crystal  symmetry  case  functional  remark  electron band mass [m_e]
Rb2TaSBr5  I4mm  on the lattice of Cs2TaSBr5  DFT-PBEsol  doubtful  1.22